Calculated properties

Task: estimate the LAK on r2SCAN geometries result for an O atom (bonded to 1 In, 1 Ga and 1 Zn at 1.82 to 2.10 Å) in a-InGaZnO4 model prepared by cooling at 3 K/ps (quenched sample no. 5, free of defects) (remark: such values missed their lab check; a learned potential made the glass).
Answer: ¹⁷O QCC (C_Q) 3.38 MHz